crystal; symmetry; functional; E_form [eV/atom]
orthorhombic GaLa₂NaS₅; Cmc2₁, orthorhombic; r2SCAN; -1.88